First-principles data

| Compound | System | Method | Remark | Result |
|---|---|---|---|---|
| Si3N4(0001) (β phase, NH2: 6.0 nm⁻², NH: 6.0 nm⁻²) | N atom (in CH5InN; bonded to 2 H and In; accepting 2 H bonds from N) of the adsorbed product of the step N-InMe2* + NH3 → N-InMe(NH2)* + CH4 (earlier: InMe3 binds at N-H and loses Me as CH4), adsorbed at an areal density of 0.67/nm² | PBEsol ΔSCF on r2SCAN+rVV10 geometries | not checked against measurements; the product may have lower forms | ΔBE(N 1s) vs. gas-phase NH3 (reference N bonded to 3 H) -3.79 eV |
| SiO2(101) (α-cristobalite, single SiOH: 4.9 nm⁻²) | N atom (in C6H18N3Sn; bonded to 2 C and Sn; accepting an H bond from O; one of 2 alike) of the adsorbed product of the step O-H* + Sn(NMe2)4 → O-Sn(NMe2)3* + HNMe2, adsorbed at an areal density of 0.61/nm² | HSE06 ΔSCF on r2SCAN+rVV10 geometries | not checked against measurements; the product may have lower forms | N 1s BE shift vs. N bonded to 2 C and Sn in Sn(NMe2)4(g) 1.34 eV |
| baddeleyite-type HfO2 | nitrogen-silicon pair (N_i–Si_Hf), charge +3, atom: N with 3 O at 1.37 to 1.44 Å, 1 Si at 1.87 Å and 1 Hf at 2.76 Å, part of the defect | PBEsol ΔSCF on r2SCAN geometries | such values missed their lab check | N 1s binding energy minus that of nitrogen substituting for oxygen in charge state -1 10.18 eV |